Computed values

We ran LDA on Nb2O5 in P-1 and found that its electron effective mass is 1.02 electron masses. In experiments on Nb2O5 (α), the electron mass is 4 m_e (oxygen-deficient, n-type, Seebeck effect).
We ran optB88-vdW on C$_{22}$H$_{12}$N$_{2}$O$_{2}$S in #2 (at a pressure of 3 GPa) (remark: doubtful) and found that its electron effective mass is 3.98 electron masses.
We ran LDA+U on In$_{3}$GaV$_{4}$O$_{16}$ in #5 (remark: doubtful) and found that its electron effective mass is 1.99 electron masses.
When SrZrN$_{2}$ in #122 (at a pressure of 4.5 GPa) is calculated with HSE06, the electron effective mass is 0.59 electron masses.
When cubic perovskite AgTaO$_{3}$ is calculated with SCAN+rVV10, the electron effective mass is 0.35 electron masses.
We ran r2SCAN on Sc$_{6}$WO$_{12}$ in #148 (+2.4% isotropic strain within the (0001) plane) (remark: doubtful) and found that its electron effective mass is 5.17 electron masses.
When perovskite SrBiO$_{3}$ is calculated with optB88-vdW, the electron effective mass is 0.39 electron masses.
When Pb$_{2}$SeBr$_{2}$ in #166 (uniaxial strain ∥ [1$\bar{1}$00]: -1.2%) is calculated with r2SCAN+rVV10, the electron effective mass is 0.28 electron masses.
We ran MS1 on C$_{4}$H$_{6}$I$_{2}$N$_{2}$Zn in #63 (at a pressure of 2 GPa) (remark: doubtful) and found that its electron effective mass is 2.08 electron masses.
When Ga6PAs5 in C2 (+2% uniaxial strain along [100]) is calculated with GLLB-SC, the electron effective mass is 0.05 electron masses.
When MgCd$_{5}$Se$_{6}$ in #21 is calculated with HSE06, the electron effective mass is 0.13 electron masses.
We ran rev-vdW-DF2 on C$_{4}$Cl$_{3}$CoO$_{4}$Ge in #146 (at a pressure of 1.5 GPa) and found that its electron effective mass is 1.93 electron masses.